Computed values

CoFe5O8 in Pmna, No. 53
functional: r²SCAN+U
magnetic moment per atom: 0.50 μB per atom

CeNi9Si4 in I4/mcm, No. 140
functional: DFT (r2SCAN)
E_form: -0.57 eV/atom

LuTiSi in P4/nmm, No. 129, spin polarisation off
functional: DFT (r2SCAN)
mass density: 7.17 g cm⁻³
cohesion energy: 5.27 eV/atom
density of states at the Fermi energy: 0.72 per eV per atom

FeRhF6 in R-3, No. 148
functional: DFT (r2SCAN)
shear elastic modulus: 37 GPa
E: 86 GPa